Computed values

* Sb₂Te₂ClI (P3m1, trigonal): GW (G0W0 from PBEsol) calculated band gap 0.98 eV
* Sn₄MoS₁₀ (P-3m1, trigonal): DFT (LDA) calculated band gap 0.00 eV